Calculated properties

Compound, System, Theory, Remark, Activation energy from the adsorbed state [eV]
a-SiO2 with 4.1 OH/nm², "etch step (*O)2Si(OH)2 + HF(g) → (*O)SiF(OH)2 + *OH (HF breaking the Si-O back bond, with a neighbouring group of the surface as the proton's relay), at a site where one Si atom starts bonded to O at 1.60, O at 1.63, O at 1.64, O at 1.64 Å, 1.45 nm² cell", rev-vdW-DF2//r2SCAN+rVV10, "r2SCAN+rVV10 missed its lab check on barriers; one patch of a glass that a learned potential made; one site of one small amorphous model; the surface is metastable, as it has a lower form", 2.08